Calculated properties

Compound	Space group	Case	Theory	Remark	Result
dissociation of adsorbed CH3OH into adsorbed CH2OH and H on Cl-precovered Rh(111) (7.0 Cl atoms per nm²)	-	surface cell area 1.01 nm²	RPBE//rev-vdW-DF2	the reactant is unbound in this method, so this means little	activation barrier relative to the adsorbed reactant 1.16 eV
gas-phase dissociation ZrCl2(OMe)2 → ZrCl2(OMe) + OCH3	-	-	r2SCAN-D4//ωB97X-D3(BJ)	not checked against measurements	BDE at 0 K 4.74 eV
a-SiO2 with a surface OH coverage of 4.1 per nm²	-	reaction O-H* + Ru(EtCp)2 → O-Ru(EtCp)* + EtCpH (Ru(EtCp)2 = bis(ethylcyclopentadienyl)ruthenium) at a full inhibitor layer of CF3COOH (bound by CF3COOH + OH* → C2O2F3* + H2O; 3.4 per nm²), less one molecule per cell,, 1.45 nm² supercell	optB88-vdW//r2SCAN+rVV10	not checked against measurements; one patch of a glass that a learned potential made; the separated products may be too high; the slab has a lower form	overall reaction energy, separated reactants to separated products 1.69 eV
monoclinic Ga1 In1 O4 Zn1	P2/m	zinc–oxygen divacancy (VZn–VO), cation-ordered structure, O site coordinated by 2 Ga + 2 Zn, average distance 1.99 Å, total magnetic moment 0 μB for q = +2 and 1 μB for q = +1, metastable configuration for q = +1	DFT (r2SCAN)	one charge is never the lowest (negative U); one charge would lose its carrier to a band; this method missed its lab check	(2+/+) double donor level above the valence band 1.89 eV; (2+/+) double donor level below the conduction band -0.10 eV